{"formula": "BiReO4", "sg": "Cmcm", "case": "(102) surface", "xc": "r²SCAN", "vacuum work function [eV]": 4.71}
{"formula": "tetragonal Sn2Mg4Na", "sg": "P42/mnm, no. 136", "xc": "r²SCAN", "heat of formation [eV/atom]": -0.18}
{"formula": "monoclinic ordered CdSnAs1.5P0.5", "sg": "C2, no. 5", "xc": "Boltzmann equation in the hybrid HSE06", "off-diagonal fraction κ_OD/κ_L at 300 K from phonon Boltzmann transport at the HSE06 level [%]": 0.63, "average frequency-normalised phonon broadening at 300 K at the HSE06 level [%]": 1.3}
{"formula": "Cd2MnTe3", "sg": "Imm2", "xc": "HSE06", "calculated smallest direct band-gap energy E_g,dir [eV]": 2.08}
{"formula": "ThGe", "sg": "Fm-3m", "xc": "r²SCAN", "theoretical density [g/cm3]": 8.95, "decomposition energy (negative if stable) [meV/atom]": -157, "cohesive energy (E_coh) [eV/atom]": 5.81, "DOS(E_F) [per eV per atom]": 0.23, "lab value": "density 9.17 g/cm³ (NaCl type, X-ray)"}
{"formula": "tetragonal InPd2La2", "sg": "P4/mbm, no. 127", "xc": "r²SCAN", "magnetic moment per atom [μ_B/atom]": 0.00}
{"formula": "orthorhombic Al2Cu3La", "sg": "Cmmm, no. 65", "xc": "r²SCAN", "compression modulus [GPa]": 102}
{"formula": "monoclinic GaMgF5(10-1) slab", "sg": "C2/c, no. 15", "xc": "r²SCAN", "surface energy γ [J m-2]": 0.61}
{"formula": "Ag2SiO3", "sg": "Cmc21", "case": "(100) surface", "xc": "r²SCAN", "surface energy γ [J m-2]": 0.52}
{"formula": "defect chalcopyrite Ga2ZnS4", "xc": "HSE06", "remark": "without LO-TO splitting", "top zone-centre optical mode [cm⁻¹]": 365}
{"formula": "rhombohedral Mg3TeO6(11-20) slab", "sg": "R-3, no. 148", "xc": "r²SCAN+rVV10", "surface energy γ [J m-2]": 1.49}
{"formula": "tetragonal Nd5NaSe8", "sg": "I-4, no. 82", "xc": "HSE06", "remark": "4f levels left out", "calculated bandgap energy [eV]": 2.33}